AgSn2TeSe3 [R-3m], neutral N interstitial, 28-atom cell by r2SCAN => largest displacement of a host atom 1.477 Å
Sr2PbSnO6 [P2_1/c, monoclinic], neutral vacant O site (site 1 of 3), 40-atom simulation cell by r2SCAN => largest displacement of a host atom 0.337 Å
SnZrNb2S8 [P2/m, monoclinic], neutral native Nb interstitial, 24-atom simulation cell by r2SCAN+D3(BJ) => largest displacement of a host atom 0.116 Å
ZrSn2Se6 [P-3m1], neutral Se interstitial, 36-atom cell by r2SCAN+D3(BJ) => largest displacement of a host atom 0.596 Å
Ga2Al3BAs6 [Cm, monoclinic], neutral native Ga interstitial, 72-atom simulation cell by r2SCAN => largest displacement of a host atom 1.153 Å
MgIn4Ga4 [I4/mmm, tetragonal], neutral H interstitial, 27-atom simulation cell by r2SCAN => largest displacement of a host atom 0.147 Å
Sc2GeO5 [C2/c, monoclinic], neutral vacant O site (site 5 of 8), 48-atom simulation cell by HSE06 => largest displacement of a host atom 0.267 Å
Co3Pd2CuSe8 [R3m, rhombohedral], neutral native Pd interstitial, 28-atom simulation cell by PBEsol => largest displacement of a host atom 0.240 Å
ScInN2 [C2/c], neutral N interstitial, 32-atom cell by r2SCAN => largest displacement of a host atom 0.642 Å
LaAg6Al6 [C2/m, monoclinic], neutral B interstitial, 26-atom simulation cell by r2SCAN => largest displacement of a host atom 0.730 Å
SrMnTeO6 [P312, trigonal], neutral native O interstitial, 27-atom simulation cell by HSE06 => largest displacement of a host atom 0.224 Å
CaY6Se8 [Fm-3m], neutral B interstitial, 60-atom cell by r2SCAN => largest displacement of a host atom 1.365 Å
BeZnSeTe [Pmm2, orthorhombic], neutral native Te interstitial, 32-atom simulation cell by HSE06 => largest displacement of a host atom 1.439 Å
LuNi4Cd [F-43m, cubic], neutral He interstitial, 24-atom simulation cell by r2SCAN => largest displacement of a host atom 0.261 Å
Ni3CuAl4 [Pmmm, orthorhombic], neutral Ni on the Cu site, 32-atom simulation cell by r2SCAN => largest displacement of a host atom 0.035 Å
Y2Fe2CSi2 [C2/m, monoclinic], neutral vacant Fe site, 28-atom simulation cell by r2SCAN => largest displacement of a host atom 0.264 Å